First-principles data

crystal	space group	functional	calculated E<sub>gap</sub> [eV]
ZnMg<sub>3</sub>S<sub>4</sub>	Pm-3m, #221	HSE06@PBE	1.08